Crystal	Space group	System	Theory	Result
Mn2CuAl	Pmmm	+0.75% shear strain between [010] and [100]	LDA	DOS within ~0.2 eV of EF 0.941 states/eV per atom; avg. Fermi velocity vF 2.600 10⁵ m/s; spin polarization near the Fermi level 15.18 %; largest on-site spin moment 2.207 μ_B; strain energy Es 0.301 meV/atom; shear component of the stress tensor 1.094 GPa
RbSn2PCl6	P4/mmm	-	PBE	DOS within ~0.2 eV of EF 1.445 states/eV per atom
orthorhombic V2S5	No. 65	pressure: 1.5 GPa	revPBE	DOS within ~0.2 eV of EF 0.510 states/eV per atom; spin polarization near the Fermi level 14.95 %; largest on-site spin moment 0.618 μ_B
orthorhombic Nb2CN	No. 44	-	PBE	DOS within ~0.2 eV of EF 0.519 states/eV per atom; avg. Fermi velocity vF 3.389 10⁵ m/s
hexagonal HfReS2Se2	No. 187	+2.4% (0001) biaxial strain, out-of-plane dimension fixed	PBE+D3(BJ)	DOS within ~0.2 eV of EF 0.400 states/eV per atom
hexagonal Ru5Ni	No. 187	-	WC	DOS within ~0.2 eV of EF 0.945 states/eV per atom
trigonal CoIr2Si6	No. 164	-1% strain applied along the [1-100] axis	optB86b-vdW	DOS within ~0.2 eV of EF 0.325 states/eV per atom; strain energy Es 0.580 meV/atom; stress along the uniaxial loading direction (positive for tension) -1.199 GPa
TaAl2	P6222	-	LDA (VWN)	DOS within ~0.2 eV of EF 0.701 states/eV per atom
orthorhombic YTlGe	No. 63	-	LDA	DOS within ~0.2 eV of EF 0.458 states/eV per atom
rhombohedral InFeO3	No. 167	at the lattice parameters of InAlO3	LDA	DOS within ~0.2 eV of EF 0.626 states/eV per atom; spin polarization near the Fermi level -44.96 %; largest on-site spin moment 1.655 μ_B
trigonal TiSSe	No. 156	-	PBEsol	DOS within ~0.2 eV of EF 0.264 states/eV per atom; avg. Fermi velocity vF 3.799 10⁵ m/s
MnPtTe2	Pmma	+2% uniaxial strain along [100]	PBE	DOS within ~0.2 eV of EF 0.672 states/eV per atom; spin polarization near the Fermi level -17.60 %; largest on-site spin moment 3.109 μ_B